Calculations on As on N's site next to F on N's site in wurtzite GaN (P63mc) (charge +2, Cs symmetry) with RPBE at r2SCAN's lattice yield a mean F–Ga distance over 3 neighbors of the defect F atom in a 72-site cell with one k-point of 2.185 Å.